First-principles data

Formula, Case, Method, Remark, Result
a Ga vacancy near the interface of SiO2 on the polar faces of Al0.25Ga0.75N, "3.2 Å into the Al0.25Ga0.75N from interface 1, the metal face, (0001), of Al0.25Ga0.75N against SiO2, at a site bonded to 4 N", HSE06, one site in one model, "spin-only total magnetic moment of the supercell, charge state -3 0.00 μB; shortest distance between N atoms on opposite sides of the vacancy, charge state -3 3.53 Å"
"a C dangling bond (backed by three Si, a C adatom on the hollow site) with added H near the interface of SiO2 on the polar faces of 4H-SiC (model 3)", "0.4 Å into the amorphous SiO2 from interface 1, the Si face, (0001), of 4H-SiC against SiO2", HSE06, one site in one model, "spin-only total magnetic moment of the supercell, charge state -1 1 μB; maximum on-site spin moment from Hirshfeld partitioning, on Si, charge state -1 0.39 μB"
"an As dangling bond (backed by one As, one Ga and one In) with added O near the interface of Al2O3 on As-terminated In0.5Ga0.5As(001)", "0.9 Å into the In0.5Ga0.5As from interface 1, the upper As-terminated (001) face of In0.5Ga0.5As against Al2O3", HSE06, one site in one model; the passivant also bonds to other atoms, "spin-only total magnetic moment of the supercell, charge state -1 0.00 μB; closest-neighbor bond length of the O atom, to Al, charge state -1 1.827 Å; partial charge of the oxygen atom from intrinsic atomic orbitals, charge state -1 -0.81 e"
C vacancy near the interface of an Al2O3 layer on 4H-SiC(0001), "5.9 Å into the 4H-SiC from interface 2, the C face, (000-1), of 4H-SiC against Al2O3, at a site bonded to 4 Si", HSE06, one site in one model, "spin-only total magnetic moment of the supercell, charge state -1 1 μB; shortest distance between Si atoms on opposite sides of the vacancy, charge state -1 2.50 Å; maximum on-site spin moment from Hirshfeld partitioning, on Si, charge state -1 0.20 μB"
N vacancy with added F near the interface of Si3N4 on the polar faces of GaN, "1.4 Å into the amorphous Si3N4 from interface 2, the N face, (000-1), of GaN against Si3N4", HSE06, one site in one model, "spin-only total magnetic moment of the supercell, charge state 0 0.00 μB; closest-neighbor bond length of the F atom, to Si, charge state 0 1.605 Å; partial charge of the fluorine atom from intrinsic atomic orbitals, charge state 0 -0.52 e"
Zn replacing Si near the interface of an amorphous SiO2 layer on amorphous InGaZnO4, "5.7 Å into the amorphous SiO2 from interface 2, at a site bonded to 4 O", HSE06, one site in one model, "spin-only total magnetic moment of the supercell, charge state -2 0.00 μB; closest-neighbor bond length of the Zn atom, to O, charge state -2 1.803 Å; partial charge of the zinc atom from intrinsic atomic orbitals, charge state -2 1.52 e"
vacant O site near the interface of the HfO2/SiO2 stack on the (110) face of Si, "0.2 Å into the amorphous SiO2 from interface 1, the upper (110) face of Si against SiO2, at a site bonded to 2 Si", HSE06, one site in one model, "spin-only total magnetic moment of the supercell, charge state +2 0.00 μB; shortest distance between Si atoms on opposite sides of the vacancy, charge state +2 4.07 Å"
N replacing O near the interface of an amorphous HfO2 layer on amorphous InGa3Zn2O8, "0.1 Å into the amorphous InGa3Zn2O8 from interface 1, at a site bonded to 2 Hf + 1 In", HSE06, one site in one model, "spin-only total magnetic moment of the supercell, charge state 0 1 μB; closest-neighbor bond length of the N atom, to Zn, charge state 0 1.950 Å; partial charge of the nitrogen atom from intrinsic atomic orbitals, charge state 0 -0.87 e; maximum on-site spin moment from Hirshfeld partitioning, on N, charge state 0 0.74 μB"
single Si vacancy in the near-interface region of Si2N2O on (001)-oriented Si, "7.8 Å into the Si from interface 1, at a site bonded to 4 Si", HSE06, one site in one model, "spin-only total magnetic moment of the supercell, charge state 0 0.00 μB; shortest distance between Si atoms on opposite sides of the vacancy, charge state 0 2.85 Å"
an N vacancy with added F near the interface of Al2O3 on GaN(0001), "6.2 Å into the GaN from interface 2, the N face, (000-1), of GaN against Al2O3", HSE06, one site in one model, "spin-only total magnetic moment of the supercell, charge state +1 1 μB; closest-neighbor bond length of the F atom, to Ga, charge state +1 2.026 Å; partial charge of the fluorine atom from intrinsic atomic orbitals, charge state +1 -0.42 e; maximum on-site spin moment from Hirshfeld partitioning, on Ga, charge state +1 0.34 μB"
one bromine atom on suspended monolayer 1H-MoS2 with a single top-side sulfur vacancy, where it lands from below, HSE06-D3(BJ) on r2SCAN+rVV10 geometries, -, total magnetic moment 1 μB; calculated band gap at Γ for a periodic sheet of 80 atoms 1.34 eV
pair of carbon atoms replacing neighboring selenium atoms on opposite faces of a free-standing 2H-phase WSe2 monolayer, -, HSE06, "such sites, shapes and spins missed their lab check", total magnetic moment (spin only) in charge state +1 1 μB; total magnetic moment (spin only) in charge state 0 0.0 μB; total magnetic moment (spin only) in charge state -1 1 μB; total magnetic moment (spin only) in charge state -2 0.0 μB
Ti replacing Ga near the interface of an amorphous Al2O3 layer on amorphous InGaZnO4, "0.5 Å into the amorphous InGaZnO4 from interface 2, at a site bonded to 5 O", HSE06, one site in one model, "spin-only total magnetic moment of the supercell, charge state +1 0.00 μB; closest-neighbor bond length of the Ti atom, to O, charge state +1 1.808 Å; partial charge of the titanium atom from intrinsic atomic orbitals, charge state +1 1.56 e"
"Zn replacing a dangling-bond Al atom whose three back-bonds go to N, near the Si3N4/Al0.25Ga0.75N interface on the polar faces of Al0.25Ga0.75N", "0.7 Å into the Al0.25Ga0.75N from interface 1, the metal face, (0001), of Al0.25Ga0.75N against Si3N4", HSE06, one site in one model, "spin-only total magnetic moment of the supercell, charge state -2 0.00 μB; closest-neighbor bond length of the Zn atom, to N, charge state -2 2.112 Å; partial charge of the zinc atom from intrinsic atomic orbitals, charge state -2 1.10 e"
one phosphorus atom on suspended monolayer 1H-WS2 with a single top-side sulfur vacancy, at the transition state for passing through, HSE06-D3(BJ) on r2SCAN+rVV10 geometries, bonds of the sheet break open; new bonds form within the sheet; a lower path may be missing, total magnetic moment 1 μB; calculated band gap at Γ for a periodic sheet of 80 atoms 0.84 eV
"one B atom on free-standing monolayer 1H-WSe2 with two Se vacancies, one in each face and as close as they can be", at the transition state for passing through, rev-vdW-DF2 on r2SCAN+rVV10 geometries, bonds of the sheet break open, total magnetic moment 1 μB
N replacing O near the interface of an amorphous HfO2 layer on amorphous InGaZn4O7, "4.0 Å into the amorphous InGaZn4O7 from interface 2, at a site bonded to 1 Ga + 2 Zn", HSE06, one site in one model, "spin-only total magnetic moment of the supercell, charge state -1 0.00 μB; closest-neighbor bond length of the N atom, to Ga, charge state -1 1.846 Å; partial charge of the nitrogen atom from intrinsic atomic orbitals, charge state -1 -1.51 e"
O vacancy complexed with NH near the o-Hf0.5Zr0.5O2(100)/a-Al2O3 heterointerface, 0.7 Å into the amorphous Al2O3 from interface 1, HSE06, one site in one model, "spin-only total magnetic moment of the supercell, charge state +1 1 μB; maximum on-site spin moment from Hirshfeld partitioning, on N, charge state +1 0.70 μB"
C on Hf's site near the interface of amorphous HfO2 on amorphous SiO2, "0.1 Å into the amorphous SiO2 from interface 2, at a site bonded to 7 O", HSE06, one site in one model, "spin-only total magnetic moment of the supercell, charge state -3 1 μB; closest-neighbor bond length of the C atom, to O, charge state -3 1.342 Å; partial charge of the carbon atom from intrinsic atomic orbitals, charge state -3 -0.01 e; maximum on-site spin moment from Hirshfeld partitioning, on C, charge state -3 0.42 μB"
interstitial H in the near-interface region of a pseudomorphic Al0.5Ga0.5N/GaN(0001) heterostructure, "2.7 Å into the GaN from interface 1, the Ga face, (0001), of GaN against Al0.5Ga0.5N, bonded to 1 N at charge +1, bonded to 3 Ga at charge -1", HSE06, one site in one model, "spin-only total magnetic moment of the supercell, charge state +1 0.00 μB; closest-neighbor bond length of the H atom, to N, charge state +1 1.005 Å; partial charge of the hydrogen atom from intrinsic atomic orbitals, charge state +1 0.24 e"
V_O–F complex near the a-ZrO2/a-Al2O3 interface, 1.8 Å into the amorphous ZrO2 from interface 1, HSE06, one site in one model, "spin-only total magnetic moment of the supercell, charge state +1 0.00 μB; closest-neighbor bond length of the F atom, to Zr, charge state +1 2.129 Å; partial charge of the fluorine atom from intrinsic atomic orbitals, charge state +1 -0.54 e"
vacancy of Mo beside O on Se's site in free-standing monolayer 2H-MoSe2, -, HSE06, "such sites, shapes and spins missed their lab check", total magnetic moment (spin only) in charge state +1 1 μB; shortest O–Mo interatomic distance at charge +1 1.92 Å; Bader net charge on oxygen in charge state +1 -1.01 e; shortest O–Mo interatomic distance at charge 0 1.92 Å; Bader net charge on oxygen in charge state 0 -1.01 e; shortest O–Mo interatomic distance at charge -1 1.92 Å
an N vacancy near the interface of SiO2 on GaN(1-100), "6.2 Å into the GaN from interface 1, at a site bonded to 4 Ga", HSE06, one site in one model, "spin-only total magnetic moment of the supercell, charge state +1 0.00 μB; shortest distance between Ga atoms on opposite sides of the vacancy, charge state +1 3.16 Å"
an As dangling bond (backed by two Ga and one As) with O in place of the As near the interface of Al2O3 on As-terminated GaAs(001), "1.2 Å into the GaAs from interface 2, the lower As-terminated (001) face of GaAs against Al2O3", HSE06, one site in one model; the defect moves or rebonds away from this site, "spin-only total magnetic moment of the supercell, charge state +2 0.00 μB; closest-neighbor bond length of the O atom, to Al, charge state +2 1.735 Å; partial charge of the oxygen atom from intrinsic atomic orbitals, charge state +2 -0.85 e"